1. W2TiMoS8 [P3m1, trigonal]: r²SCAN+rVV10 formation energy -1.10 eV/atom
2. ScInSi2 [P-3m1, trigonal], on the lattice of ScAlSi2: DFT-r2SCAN calculated band gap 0.00 eV